DFT results

Sn₂Si₃ (R3m, No. 160), neutral vacancy on the Si sublattice (site 2 of 6), 30-atom cell, Si-rich growth conditions; AM05 (remark: doubtful: it includes the strain energy of another functional's geometry); defect formation energy 1.67 eV
NaLiTa2O6 (R3), Ti substituting for Ta (site 1 of 2), 1 in 8; GGA-PBE; lattice constant a 5.391 Å; lattice constant c 13.88 Å; mean distance from the doped site to its 6 nearest neighbours 1.990 Å; change in volume per atom -0.318 %
In4AlGaAs2Sb4 (Cm); GGA-PBEsol; energy of mixing from In2AlAsSb2 and In2GaAsSb2 in the Imm2 structure 0.310 meV/atom
Ge₃Si₃N₈ (Imm2, No. 44), neutral H interstitial, 28-atom supercell, referenced to the pure elements; GGA-PBE; defect formation energy 2.80 eV
BiI3-type VBr₃, 2D sheet, 1-layer-thick film; rev-vdW-DF2; mean distance to the nearest neighbour 2.527 Å; height between the outermost atoms 2.916 Å; lattice constant a 6.470 Å
rutile WO2 (P42/mnm), N substituting for O, 12.5% N; GGA-PBEsol; density of states within about 0.4 eV of the Fermi level 0.338 states/eV per atom
NbW2MoSe8 (P-6m2), Bi substituting for W, 25% Bi; r2SCAN+D3(BJ); density of states within about 0.4 eV of the Fermi level 0.294 states/eV per atom
CoF3 (R-3c), (10-10) surface, 7.4 Å film; r²SCAN (remark: not the ground state); ionization potential 8.67 eV